Calculated properties

RPA@r2SCAN predicts that InB4PSbAs3 in P1 has an energy of mixing from InB4PSb4 and InB4PAs4 in the I-4 structure of 20.03 meV/atom.